We ran CCSD(T)//ωB97X-D3(BJ) on gaseous Nb(OMe)3 (name: trimethoxoniobium) (remark: not checked against measurements) and found that its vertical ionisation energy (VIE) is 5.82 eV and its first adiabatic ionization energy is 5.73 eV.
We ran PBEsol on rescaled r2SCAN geometries on an isolated 0.59 nm thick (001) slab of tetragonal TaAs in I4₁md (4 atomic layers, unlike faces with the top one Ta-terminated, with 8.4 O atoms/nm² adsorbed in an ordered layer on the top face) and found that its N(EF) per atom of the conductor is 0.345 states/(eV atom).
We ran HSE06 on a pair made of Be on the Ga site and B on the Ga site in GaN (charge 0, spin 1/2, about Cs symmetry, nucleus: N with 1 B at 1.67 Å and 3 Ga at 1.98 to 2.00 Å, 2.51 Å from the atom with the most spin) and found that its principal component of A(¹⁴N) with the smallest absolute value is 12.5 MHz, its intermediate-magnitude principal value of the ¹⁴N hyperfine tensor is 12.7 MHz, its ¹⁴N HFC tensor principal value of greatest magnitude is 26.3 MHz and its core-polarization correction to the ¹⁴N Fermi-contact hyperfine coupling is -4.36 MHz.
We ran PBE0-D3(BJ) on r2SCAN+rVV10 geometries on the reaction P-O + HCl → P-Cl + H-O of one molecule with one P-O bond in BPSG oxide with atomic ratios B/Si = 3/14 and P/Si = 2/14 (simulation cell Si₂₈B₆P₄O₇₅) (at one 1.58 Å bond picked for a low product, with the attacked P bonded to 4 O, and the leaving O to 1 P and 1 Si at an angle of 122° to the bond) (remark: the same calculation in r2SCAN+rVV10 missed its lab check on reaction energies; the glass is a bond-switching model; other bonds change too; the molecule splits at another bond first) and found that its reaction energy ΔE referenced to the isolated molecule and the bare glass, negative if favorable is -0.15 eV.
We ran LAK on r2SCAN geometries on a Ga atom (bonded to 4 O; 3.53 Å from the defect) at interstitial H (charge +1; as a hydroxyl; nearest metals Ga at 2.3 Å, Ga at 2.4 Å, In at 2.8 Å, Ga at 3.0 Å and Ga at 3.0 Å) in a-In-Ga-O (cation ratio In:Ga = 1:2) (remark: such values missed their lab check; a learned potential made the glass; the sign means little, as η is near 1) and found that its ⁷¹Ga C_Q is 28.3 MHz.
We ran optB88-vdW//rev-vdW-DF2 on I elimination from cyclo[C(CH₃)(SiI)CHCHCHCH]* to cyclo[C(CH₃)(Si)CHCHCHCH]* + I* on HfSi(210) with Si termination (axes b < c < a) (remark: the same calculation in rev-vdW-DF2 missed its lab check; no saddle, as the path falls straight to the products) and found that its top of the proposed energy profile, referenced to the adsorbed reactant is 0.24 eV.
When the reaction Hf(CH3O)(MeCp)2(NH2)* + H* → Hf(MeCp)2(NH2)* + CH3OH* on Hf/N-terminated HfN(100) is calculated with optB88-vdW//rev-vdW-DF2 (remark: this method puts whole depositions too far uphill), the ΔrE for separately adsorbed species is 1.99 eV.
We ran RPBE on r2SCAN geometries on La at an Ti site in a-TiSi (mean over sites) (remark: not checked against measurements; a learned potential made the glass) and found that its substitutional formation energy referenced to bulk La and bulk Ti is 1.37 eV.